Simulation summary

At the r2SCAN level, a tin atom occupying an aluminum lattice site (Sn_Al) (site 1 of 2) in rhombohedral Hg3Al2S6 (R3) (1 in 6) shows a net spin moment of the cell of 1 μB and a largest spin moment on one atom of 0.187 μB.

According to PBEsol, a (11-20)-oriented surface of rhombohedral ordered Cd0.5Zn0.5S (R3m) (4.0 Å film) has an ionization potential of 6.12 eV.